1. Ni₂Hg₂SF₆ (Fd-3m, No. 227): DFT-HSE06 calculated band gap 3.16 eV
2. Li₂CsSb (Pmmn, No. 59): DFT-HSE06 calculated min. direct gap 1.45 eV, calculated energy gap including spin-orbit interaction 1.39 eV, calculated lowest direct energy gap with spin–orbit effects 1.39 eV
3. Sr3GaAlSi2 (Imm2): DFT-r2SCAN imaginary part of the dielectric constant due to interband transitions at 3 eV 13, imaginary part of the dielectric constant due to interband transitions at 5 eV 5.9
4. AgAs (P212121): DFT-r2SCAN ρλ along the worst axis 422 ×10⁻¹⁶ Ω m²
5. GdCsPo₂ (R-3m, No. 166): r²SCAN+rVV10 shifted to the HSE06 gap zero-frequency electronic refractive index 2.65, high-frequency dielectric constant 7.03, index of refraction n for 589 nm light 3.21, birefringence Δn at long wavelengths 0.165, optical anisotropy Δn (589 nm) 0.451, E_onset (direct absorption, α = 1/μm) 1.95 eV
6. PtBaSb (I4₁md, No. 109): r²SCAN+rVV10 volume per atom 28.7 Å³/atom
7. VMg₁₄SrO₁₆ (Pmmm, No. 47): r²SCAN+U Bader volume averaged over Sr sites 12.8 Å³, Bader volume averaged over Mg sites 4.7 Å³, Bader volume averaged over V sites 9.3 Å³, Bader volume averaged over O sites 14.5 Å³
8. Be₅Co₆Ge (Cmmm, No. 65): DFT-r2SCAN calculated band gap 0.00 eV